First-principles data

When electron-impact ion-pair formation from gas-phase Ir(SiH₃) giving SiH₃⁺ + Ir⁻ is calculated with PBE0-D3(BJ)//ωB97X-D3(BJ) (remark: not checked against measurements), the reaction threshold energy from thermochemistry at 0 K is 9.84 eV.